First-principles data

We ran r2SCAN on magnesium scandium sulfide (MgSc2S3) in Pnma, No. 62 and found that its small-sphere absorption in water over the 400–700 nm range is 30 μm²/μm³ and its small-sphere absorption in water over the 700–1350 nm range is 18 μm²/μm³.
We ran r2SCAN on Sc4GeS2 in Cmcm, No. 63 and found that its small-sphere absorption in water over the 400–700 nm range is 19 μm²/μm³ and its small-sphere absorption in water over the 700–1350 nm range is 9.1 μm²/μm³.
We ran r²SCAN+rVV10 on intermetallic Ca2Pd2Bi3 in C2/m, No. 12 and found that its small-sphere absorption in water over the 400–700 nm range is 19 μm²/μm³ and its small-sphere absorption in water over the 700–1350 nm range is 5.6 μm²/μm³.
When hafnium titanium niobium nitride (HfTi2NbN4) in P2/m, No. 10 is calculated with r2SCAN, the small-sphere absorption in water over the 400–700 nm range is 48 μm²/μm³ and the small-sphere absorption in water over the 700–1350 nm range is 1.5 μm²/μm³.
We ran r2SCAN on CsCl-type CdNd and found that its small-sphere absorption in water over the 400–700 nm range is 19 μm²/μm³ and its small-sphere absorption in water over the 700–1350 nm range is 5.9 μm²/μm³.
We ran r2SCAN on La2IrAu3Ge4 in P4mm and found that its small-sphere absorption in water over the 400–700 nm range is 17 μm²/μm³ and its small-sphere absorption in water over the 700–1350 nm range is 7.1 μm²/μm³.
When TiTaSi2Sb2 in P4mm is calculated with r2SCAN, the small-sphere absorption in water over the 400–700 nm range is 7.1 μm²/μm³ and the small-sphere absorption in water over the 700–1350 nm range is 3.9 μm²/μm³.
We ran r2SCAN on intermetallic Ti8Pd3Ag in P4/mmm, No. 123 and found that its small-sphere absorption in water over the 400–700 nm range is 15 μm²/μm³ and its small-sphere absorption in water over the 700–1350 nm range is 3.9 μm²/μm³.
When intermetallic Nb6MnGa2 in P-62m, No. 189 is calculated with r2SCAN, the small-sphere absorption in water over the 400–700 nm range is 11 μm²/μm³ and the small-sphere absorption in water over the 700–1350 nm range is 4.0 μm²/μm³.
We ran r2SCAN on Pd8Ge2Sb in C2/m, No. 12 and found that its small-sphere absorption in water over the 400–700 nm range is 20 μm²/μm³ and its small-sphere absorption in water over the 700–1350 nm range is 5.9 μm²/μm³.
When scandium iridium silicide (Sc2Ir3Si) in R-3m, No. 166 is calculated with r2SCAN, the small-sphere absorption in water over the 400–700 nm range is 14 μm²/μm³ and the small-sphere absorption in water over the 700–1350 nm range is 3.6 μm²/μm³.
We ran r2SCAN on barium copper antimonide (BaCu3Sb2) in C2/m, No. 12 and found that its small-sphere absorption in water over the 400–700 nm range is 14 μm²/μm³ and its small-sphere absorption in water over the 700–1350 nm range is 7.2 μm²/μm³.
We ran r2SCAN on calcium silver germanide (Ca3Ag2Ge4) in C2/m, No. 12 and found that its small-sphere absorption in water over the 400–700 nm range is 13 μm²/μm³ and its small-sphere absorption in water over the 700–1350 nm range is 7.3 μm²/μm³.
We ran r2SCAN on HfZrCS in P-3m1 and found that its small-sphere absorption in water over the 400–700 nm range is 22 μm²/μm³ and its small-sphere absorption in water over the 700–1350 nm range is 5.4 μm²/μm³.
We ran r2SCAN on TiNiRhGa in I-4m2 and found that its small-sphere absorption in water over the 400–700 nm range is 9.7 μm²/μm³ and its small-sphere absorption in water over the 700–1350 nm range is 3.6 μm²/μm³.
We ran r2SCAN on intermetallic CaAuIn in P-62m, No. 189 and found that its small-sphere absorption in water over the 400–700 nm range is 23 μm²/μm³ and its small-sphere absorption in water over the 700–1350 nm range is 5.3 μm²/μm³.